Computed values

r²SCAN+rVV10 run on IrBiYO5 (space group P-1) finished: mean atomic volume = 12.9 Å³/atom
vdW-DF-cx run on GeTe (space group R-3m) finished: calculated VBM–CBM gap = 0.00 eV; vs lab value: GeTe (R3m): optical gap = 0.8 eV (crystalline, approximate absorption edge, probably Burstein-shifted above the true gap)